Calculated properties

formula & space group & case & functional & remark & result \\
\hline
an isolated pair of neutral Li and Zr atoms & - & lowest electronic state found, spin-unrestricted & scalar-relativistic PBE0 & unlike r2SCAN's & net number of unpaired spins (0.35 Å apart) 1; net number of unpaired spins (1.6 Å apart) 1; net number of unpaired spins (1.8 Å apart) 3; net number of unpaired spins (2 Å apart) 3 \\
amorphous In-Ga-Zn oxide (In:Ga:Zn = 2:1:2) & - & Ga atom (bonded to 4 O; to 5 O without the defect; 3.04 Å from the defect) at interstitial H (charge -1; as a hydroxyl; nearest metals Zn at 2.5 Å, In at 2.7 Å, Ga at 2.7 Å, Ga at 2.9 Å and Ga at 3.0 Å) & DFT (r2SCAN) & such values missed their lab check; a learned potential made the glass; it may ionize in a larger cell; metals trap two of the electrons, and in HSE06 such forms are almost never as stable as charge +1; includes a lasting rearrangement of the glass & quadrupole coupling C_Q of ⁷¹Ga 31.2 MHz; field-gradient asymmetry η 0.34 \\
an isolated pair of neutral H and Y atoms & - & lowest electronic state found, positive if the Y end is positive & scalar-relativistic r²SCAN & - & dipole moment (1.2 Å apart) 0.92 D; dipole moment (1.3 Å apart) 0.87 D; dipole moment (1.4 Å apart) 0.88 D; dipole moment (1.5 Å apart) 0.95 D \\
CHCHCHCHCHCHCCH(a) → CHCHCHCHCHCHCC(a) + H(a) on the Cu(111) facet & - & - & RPBE//rev-vdW-DF2 & - & activation barrier from the adsorbed reactant 1.43 eV \\
Br-substituted, OH-terminated amorphous InGaZnO₄ (rearranged, 1.7 OH nm⁻² replaced) & - & reaction OH(surface) + HBr(g) → Br(surface) + H2O(g), lateral cell area of 1.16 nm² & (RPA+rSE)@PBEsol//r²SCAN+rVV10 & not checked against measurements; one patch of a glass that a learned potential made & mean reaction energy (from zero up to this coverage) -0.83 eV \\
gas-phase DEA pathway of RuI₂(CO)₄ with RuI₂(CO)₃⁻ as the ionic fragment and CO as the neutral fragment & - & - & B2GP-PLYP-D3(BJ)//ωB97X-D3(BJ) & not checked against measurements & thermochemical threshold energy at 0 K -1.63 eV \\
wz-GaN with a cation-site Lu concentration of 16.7% & - & (0001) thin film under -1% biaxial strain, one quasirandom Ga₄₀Lu₈N₄₈ supercell & r²SCAN+rVV10 & not checked against measurements & lattice constant a 3.233 Å; lattice constant c 5.270 Å \\
P21/c ZrO₂ with 6.25% of the cations replaced by La, charge-balanced by O vacancies at 1.56% site concentration & - & coherent with the (001) plane of the polar phase at +1% biaxial strain, in its own most stable orientation, one SQS supercell (Zr₃₀La₂O₆₃) & r²SCAN+rVV10 & not checked against measurements & shortest edge of the pseudocubic cell 5.137 Å; middle edge of the pseudocubic cell 5.255 Å; longest edge of the pseudocubic cell 5.353 Å \\
ordered Ga₀.₁₂₅Al₀.₈₇₅N & Cm & tungsten substituting for aluminum, ordered alloy, 4b site with 4 N nearest neighbors at an average distance of 1.89 Å, chemical potentials set to those of the pure elements & rev-vdW-DF2 with HSE06 band edges & not checked against measurements & formation energy with Fermi level in mid gap 5.39 eV; most stable charge with Fermi level in mid gap 1 e \\
amorphous Ga-Zn mixed oxide with a molar Ga-to-Zn ratio of 1:5 & - & Zn atom (bonded to 4 O at 1.93 to 2.04 Å) (the lower in coupling of 2 such), quenched structure 2, no defects & DFT (r2SCAN) & such values missed their lab check; a learned potential made the glass & quadrupole coupling C_Q of ⁶⁷Zn 9.6 MHz; field-gradient asymmetry η 0.25 \\
CH₃CH(CH₃)O(a) → CH₃C(CH₃)O(a) + H(a) on the Rh(111) facet & - & - & r²SCAN+rVV10//rev-vdW-DF2 & the same calculation in rev-vdW-DF2 missed its lab check; the slab's lower magnetic state isn't used & activation barrier from the adsorbed reactant 0.58 eV \\
amorphous In-Ga-Zn oxide (In:Ga:Zn = 1:1:2) & - & O atom (bonded to 1 Ga and 2 Zn; 3.68 Å from the defect) at an O vacancy (charge +2; the missing O was bonded to 2 In and 1 Ga; nearest metals In at 2.2 Å, Ga at 2.5 Å, In at 2.5 Å, Zn at 3.4 Å and In at 3.9 Å) & DFT (r2SCAN) & not checked against measurements; a learned potential made the glass; includes a lasting rearrangement of the glass; without the cell's charged background, about 0.2 eV higher per unit of positive charge; with the core hole its sign may differ & initial-state O 1s binding-energy shift (relative to its element's mean in the defect-free film) -0.11 eV; initial-state O 1s binding-energy shift (relative to the same atom without the defect) 0.18 eV \\
gaseous TaEtCl3⁺ & - & singlet, rearranged, cation of: trichloro(ethyl)tantalum & ωB97X-D3(BJ) & - & Hirshfeld charge on the Ta atom 0.75 e; least positive Hirshfeld charge on one Cl atom 0.02 e; most positive Hirshfeld charge on one Cl atom 0.03 e \\
Si(110) covered with hydrogen except at the reacting site & - & band of the bend of H bonded to Ge and Si (the higher in wavenumber of 2 such; one mode per cell) at the reacting site after the step GeH3* → GeH* + H2(g) (at two bonded surface atoms (Si-GeH3 and Si-H)), lateral cell size 1.3 nm² & DFT-PBEsol & not checked against measurements; the product may have lower forms; rough, from few k-points & infrared intensity (per cell, summed over both in-plane directions) 360 km/mol \\
wz-AlN with a cation-site La concentration of 25% & - & σ = 0, monodomain, single SQS configuration, Al₃₆La₁₂N₄₈ & r²SCAN+rVV10 & this method missed its lab check & piezoelectric constant d33 6.7 pm/V; piezoelectric constant d31 -3.7 pm/V; piezoelectric constant d15 -9.2 pm/V; piezoelectric constant d33,f of a clamped film (along c) 4.01 pm/V \\
a-Ta₂O₅ with an OH site density of 4.7 sites/nm² & - & reaction O-[C3H9Si]* + Hf(NMe2)4 → O-Hf(NMe2)3* + [C3H9Si]NMe2 (Hf(NMe2)4 = tetrakis(dimethylamido)hafnium) at a full inhibitor layer of (dimethylamino)trimethylsilane (bound by SiMe3(NMe2) + H* → SiC3H9* + C2H7N; 3.9 per nm²), less one molecule per cell,, lateral cell area: 1.27 nm² & optB88-vdW//r²SCAN+rVV10 & not checked against measurements; one patch of a glass that a learned potential made; the slab has a lower form & reaction energy (from the separated reactants to the adsorbed products) -0.18 eV; reaction energy (from the separated reactants to the separated products) -0.54 eV \\
clean RuAl(110) surface & - & Cl atom (bonded to Si; one of 2 alike) of intact adsorbed SiCl2, adsorbate coverage of 1.00 per nm² & RPBE ΔSCF on r²SCAN+rVV10 geometries & not checked against measurements; at best metastable, as a reacted form is lower & core-level Cl 2p3/2 binding-energy shift (relative to Cl bonded to Si in gaseous SiCl2, after adding the adsorbate-free surface's work function) -3.02 eV \\
gaseous BaMe2 & - & name: dimethylbarium & ωB97M-V//ωB97X-D3(BJ) & - & C 2p share of the orbital emptied by vertical ionization 78 %; C 2s share of the orbital emptied by vertical ionization 8 %; share of the orbital emptied by vertical ionization that lies outside the free atoms' occupied shells 9 %; root-mean-square radius of the orbital emptied by vertical ionization 2.3 Å \\
gaseous WCl3Br2 & - & name: dibromotrichlorotungsten & ωB97X-D3(BJ) & - & zero-point energy 0.161 eV; lowest harmonic wavenumber 39 cm-1; highest harmonic wavenumber 439 cm-1 \\
T-phase (P42/nmc) Hf₀.₅Zr₀.₅O₂ (110) film with 6 layers of metal ions and vacuum on both sides & - & indexed on a 3.6 × 3.6 × 5.2 Å cell, Hf and Zr in alternate planes, at +3% biaxial strain, bare, held to its symmetry & r²SCAN on r²SCAN+rVV10 geometries & not checked against measurements & energy of the equally strained crystal that it was cut from relative to the bulk monoclinic (P21/c) phase without strain 171.9 meV per cation \\
amorphous In-Ga mixed oxide with a molar In-to-Ga ratio of 1:1 & - & In atom (neighbours O at 2.09, 2.15, 2.17 and 2.24 Å; H at 1.90 Å; nearest metal In at 3.21 Å; 1.9 Å from the defect) at an O vacancy holding one H (charge -1; as H on metal; the missing O was bonded to 4 In; nearest metals In at 2.1 Å, In at 2.3 Å, In at 2.3 Å, In at 2.6 Å and Ga at 3.1 Å) & HSE06 ΔSCF on r²SCAN geometries & not checked against measurements; a learned potential made the glass; it may ionize in a larger cell; metals trap two of the electrons, and in HSE06 such forms are almost never as stable as charge +1; without the cell's charged background, about 0.2 eV higher per unit of positive charge & core-level In 3d binding-energy shift (relative to its element's mean in the defect-free film) -0.07 eV \\
wurtzite Al₀.₇₅Sc₀.₂₅N alloyed with Ca and Zr at 8.33% and 8.33% of the cation sites, respectively & - & zero stress, one Al₂₈Sc₁₂Zr₄Ca₄N₄₈ special quasirandom structure (SQS) & DFT (LDA) & the same calculation in r2SCAN+rVV10 missed its lab check & electromechanical coupling kt² 28.9 % \\
bare Ru(0001) & - & reaction MoCl5 → MoCl4* + Cl* at a full inhibitor layer of 3-hexyne (bound by hexyne → C6H9* + ½ H2; 3.2 per nm²), 1.57 nm² cell & optB88-vdW//r²SCAN+rVV10 & not checked against measurements; an unconfirmed saddle; the adsorbed precursor is ionized, so this holds only at about one per cell & activation barrier (from the adsorbed state) 0.73 eV \\
the gas-phase silylation Ti(N(CH3)2)2Cl2 + SiH4 → Ti(N(CH3)2)(SiH3)Cl2 + HN(CH3)2 & - & - & transition-state theory with Eckart tunneling on r²SCAN-D4//ωB97X-D3(BJ) & not checked against measurements & log10 of the rate constant in cm³ molecule⁻¹ s⁻¹ (100 °C, high-pressure limit) -32.1; log10 of the rate constant in cm³ molecule⁻¹ s⁻¹ (200 °C, high-pressure limit) -28.2; log10 of the rate constant in cm³ molecule⁻¹ s⁻¹ (300 °C, high-pressure limit) -25.6; log10 of the rate constant in cm³ molecule⁻¹ s⁻¹ (400 °C, high-pressure limit) -23.7 \\